Simulation summary

HSE06 ΔSCF on r²SCAN+rVV10 geometries predicts that a surface Si atom (bonded to 3 Si, and to C of the adsorbate; 0.4 Å below the adsorbate-free surface's top heavy atom) beside intact adsorbed Co(CO)3(NO) on bare Si(100), with buckled dimers (p(2×2)) (coverage 0.85 per nm²) (remark: its lab check passed, but had no case like this) has a core-level Si 2p3/2 binding energy (from the vacuum level of the adsorbate-free surface, calibrated to one measured line) of 104.65 eV and a core-level Si 2p3/2 binding-energy shift (relative to the substrate's own line) of 0.36 eV.